ZrSi2 (Cmcm), Ar trapped at a vacancy of Zr by RPBE on rescaled r2SCAN geometries (remark: not checked against measurements) -> log10 of the vacancies per host atom needed to trap half of the Ar (100 °C) -45.3, log10 of the vacancies per host atom needed to trap half of the Ar (400 °C) -25.0, log10 of the vacancies per host atom needed to trap half of the Ar (800 °C) -15.6
a-Ga-Zn-O (cation ratio Ga:Zn = 2:1), O atom (bonded to 2 Ga and 1 Zn; 2.78 Å from the defect) at interstitial H (charge -1; as a hydroxyl; nearest metals Ga at 2.5 Å, Zn at 2.6 Å, Ga at 2.7 Å, Zn at 2.7 Å and Zn at 2.9 Å) by HSE06 on r2SCAN geometries (remark: such values missed their lab check; a learned potential made the glass; metals trap two of the electrons; includes a lasting rearrangement of the glass) -> quadrupole coupling C_Q of ¹⁷O 6.03 MHz
amorphous Ga-Zn oxide (Ga:Zn = 1:5), O atom (bonded to 1 Ga and 3 Zn; to 1 Ga and 2 Zn without the defect; 3.43 Å from the defect) at interstitial H (charge -1; as a hydroxyl; nearest metals Zn at 2.4 Å, Zn at 2.6 Å, Zn at 2.7 Å, Zn at 2.7 Å and Zn at 2.7 Å) by r²SCAN (remark: not checked against measurements; a learned potential made the glass; metals trap two of the electrons, and in HSE06 such forms are almost never as stable as charge +1; includes a lasting rearrangement of the glass; without the cell's charged background, about 0.2 eV higher per unit of positive charge; with the core hole its sign may differ) -> initial-state O 1s binding-energy shift (relative to its element's mean in the defect-free film) -0.16 eV, initial-state O 1s binding-energy shift (relative to the same atom without the defect) 0.01 eV
F impurity in the Σ27 (115)/[1-10] symmetrical tilt grain boundary of fcc Cu, solute swapped for a Cu atom 0.7 Å from the plane of the boundary, one per 1.00 nm² of boundary area by r²SCAN (remark: this method missed its lab check) -> segregation energy from a substitutional site in bulk Cu (negative if bound) -0.37 eV